Calculated properties

SnSi5C6 [P3m1], neutral Si vacancy (site 1 of 5), 48-atom cell
functional: GGA-PBEsol
total spin moment ms of the cell: 0.025 Bohr magnetons
largest local magnetic moment (spin contribution): 0.003 Bohr magnetons

NaSnN [P63mc], In substituting for Sn, 1 in 8
functional: r²SCAN
total spin moment ms of the cell: 0.999 Bohr magnetons
largest local magnetic moment (spin contribution): 0.187 Bohr magnetons

TaNb3S4Se4 [P3m1, trigonal], Nb-site vanadium (site 2 of 3), 1 of 9 replaced
functional: PBE+D3(BJ)
total spin moment ms of the cell: 2.396 Bohr magnetons
largest local magnetic moment (spin contribution): 0.906 Bohr magnetons

CdZnSe2 [P-4m2], neutral Zn vacancy, under +3% of biaxial strain in the (001) plane, 32-atom cell
functional: GGA-PBEsol
remark: doubtful: the moment doesn't fit the electron count, so bands are partly filled on this k-mesh
total spin moment ms of the cell: 0.883 Bohr magnetons
largest local magnetic moment (spin contribution): 0.075 Bohr magnetons

Cs3BiSbBr9 [P3m1], neutral Cs interstitial, 28-atom cell
functional: LDA
remark: doubtful: the moment doesn't fit the electron count, so bands are partly filled on this k-mesh
total spin moment ms of the cell: 0.743 Bohr magnetons
largest local magnetic moment (spin contribution): 0.085 Bohr magnetons

ZnAl6SnN8 [Pm], neutral N vacancy (site 2 of 6), 32-atom cell
functional: TPSS
remark: doubtful
total spin moment ms of the cell: 0.407 Bohr magnetons
largest local magnetic moment (spin contribution): 0.038 Bohr magnetons

NbVO5 [P1], neutral O vacancy (next to 2 Nb and 1 V), 28-atom cell
functional: revPBE
total spin moment ms of the cell: 2 Bohr magnetons
largest local magnetic moment (spin contribution): 0.896 Bohr magnetons

zinc-blende gallium phosphide [F-43m, cubic], V_Ga× center, supercell of 32 atoms
functional: r2SCAN+D3(BJ)
remark: doubtful: the moment doesn't fit the electron count, so bands are partly filled on this k-mesh
total spin moment ms of the cell: 1.889 Bohr magnetons
largest local magnetic moment (spin contribution): 0.158 Bohr magnetons

cubic lithium bismuthide [Fm-3m, cubic], V_Li× center (next to 4 Bi and 4 Li), supercell of 32 atoms
functional: GGA-PBEsol
remark: doubtful
total spin moment ms of the cell: 0.001 Bohr magnetons
largest local magnetic moment (spin contribution): 0.000 Bohr magnetons

Li2PNO2 [Cmc21, orthorhombic], Si_P center, 1 of 6 replaced
functional: GGA-PBE
total spin moment ms of the cell: 1 Bohr magnetons
largest local magnetic moment (spin contribution): 0.388 Bohr magnetons

SrHBr [P4/nmm], S substituting for Br, 1 in 16
functional: r²SCAN
total spin moment ms of the cell: 1 Bohr magnetons
largest local magnetic moment (spin contribution): 0.603 Bohr magnetons

Cd2PI [R3m, rhombohedral], Si_P center, 1 of 7 replaced
functional: HSEsol
total spin moment ms of the cell: 1.001 Bohr magnetons
largest local magnetic moment (spin contribution): 0.093 Bohr magnetons

chalcopyrite copper aluminum disulfide, Al_Cu× center, supercell of 32 atoms
functional: GGA-PBEsol
remark: doubtful
total spin moment ms of the cell: 0.195 Bohr magnetons
largest local magnetic moment (spin contribution): 0.002 Bohr magnetons

Al2CO (aluminum monoxycarbide) [P-6m2, hexagonal], V_C× center, supercell of 32 atoms
functional: WC
remark: doubtful: the moment doesn't fit the electron count, so bands are partly filled on this k-mesh
total spin moment ms of the cell: 1.025 Bohr magnetons
largest local magnetic moment (spin contribution): 0.167 Bohr magnetons

InGa3Se3S [P3m1, trigonal], S_Ga× center (next to 1 Ga and 3 Se), supercell of 32 atoms
functional: PBE+D3
total spin moment ms of the cell: 1 Bohr magnetons
largest local magnetic moment (spin contribution): 0.425 Bohr magnetons

BaSr2Ti3O9 [P-3m1, trigonal], Ru_Ti center (site 2 of 2), 1 of 6 replaced
functional: GGA-PBE
remark: doubtful: the moment doesn't fit the electron count, so bands are partly filled on this k-mesh
total spin moment ms of the cell: 0.500 Bohr magnetons
largest local magnetic moment (spin contribution): 0.347 Bohr magnetons

CdZn3O4 [Pm, monoclinic], Ag_Zn center (site 2 of 3), biaxially strained by -1.5% in the ordered crystal's own (001) plane, 1 out of 12
functional: AM05
total spin moment ms of the cell: 1 Bohr magnetons
largest local magnetic moment (spin contribution): 0.287 Bohr magnetons

demicheleite-(Br) (bismuth sulfobromide), S_Br× center, supercell of 24 atoms
functional: r2SCAN+D4
total spin moment ms of the cell: 1 Bohr magnetons
largest local magnetic moment (spin contribution): 0.493 Bohr magnetons

MgZn2O3 [P-3m1], neutral Zn vacancy, under +3% of biaxial strain in the (0001) plane ({111} on the underlying cubic axes), 24-atom cell
functional: GGA-PBE
total spin moment ms of the cell: 2 Bohr magnetons
largest local magnetic moment (spin contribution): 0.168 Bohr magnetons

HfTiO4 (hafnium titanate) [Cm, monoclinic], N_O center (next to 1 Hf and 2 Ti), N doping level: 4.17%
functional: vdW-DF2
total spin moment ms of the cell: 1 Bohr magnetons
largest local magnetic moment (spin contribution): 0.715 Bohr magnetons

CdZn4S4Se [Imm2], neutral Zn vacancy (site 4 of 4), 30-atom cell
functional: r²SCAN
remark: doubtful: the moment doesn't fit the electron count, so bands are partly filled on this k-mesh
total spin moment ms of the cell: 1.102 Bohr magnetons
largest local magnetic moment (spin contribution): 0.183 Bohr magnetons

Ba2CoO4 [Pnma, orthorhombic], Fe_Co center, 1 of 4 replaced
functional: r²SCAN
remark: not the ground state
total spin moment ms of the cell: 19 Bohr magnetons
largest local magnetic moment (spin contribution): 2.907 Bohr magnetons

LiO4Br, Se substituting for Br in a sheet, 1 in 4
functional: GGA-PBE
total spin moment ms of the cell: 1 Bohr magnetons
largest local magnetic moment (spin contribution): 0.137 Bohr magnetons

CsRb3H4 [Pm-3m, cubic], H_i× center, supercell of 32 atoms
functional: WC
total spin moment ms of the cell: 1 Bohr magnetons
largest local magnetic moment (spin contribution): 0.026 Bohr magnetons

Na4Cl3Br [Immm], neutral Cl vacancy (site 1 of 2), under -0.75% of biaxial strain in the (100) plane, 32-atom cell
functional: r2SCAN+rVV10
total spin moment ms of the cell: 1 Bohr magnetons
largest local magnetic moment (spin contribution): 0.016 Bohr magnetons

ice VIII (H2O) [I41/amd], N substituting for O, 25% N
functional: vdW-DF-C09
total spin moment ms of the cell: 1 Bohr magnetons
largest local magnetic moment (spin contribution): 0.718 Bohr magnetons

Ga2AlAs3 [Cm, monoclinic], V_As× center (next to 1 Al and 3 Ga), supercell of 30 atoms
functional: r²SCAN
total spin moment ms of the cell: 0.999 Bohr magnetons
largest local magnetic moment (spin contribution): 0.200 Bohr magnetons

MgAl2O4 [Imma], Zn substituting for Al (6-fold site), 1 in 8
functional: GGA-PBE
total spin moment ms of the cell: 1 Bohr magnetons
largest local magnetic moment (spin contribution): 0.128 Bohr magnetons

calcite-type indium borate, Hg_B center, 1 of 8 replaced
functional: r²SCAN
total spin moment ms of the cell: 1 Bohr magnetons
largest local magnetic moment (spin contribution): 0.213 Bohr magnetons

Sc3InN4 [Cmmm, orthorhombic], Ge_N center (next to 2 In and 4 Sc), 1 of 16 replaced
functional: r²SCAN
remark: doubtful: the moment doesn't fit the electron count, so bands are partly filled on this k-mesh
total spin moment ms of the cell: 0.562 Bohr magnetons
largest local magnetic moment (spin contribution): 0.102 Bohr magnetons

Cu2GaAlO4 [P-3m1], neutral Ga vacancy, 32-atom cell
functional: GGA-PBEsol
remark: doubtful
total spin moment ms of the cell: 3 Bohr magnetons
largest local magnetic moment (spin contribution): 0.232 Bohr magnetons

Mg2ZnS3 [P-3m1], Al substituting for Zn, 1 in 4
functional: GGA-PBEsol
remark: doubtful
total spin moment ms of the cell: 0.327 Bohr magnetons
largest local magnetic moment (spin contribution): 0.044 Bohr magnetons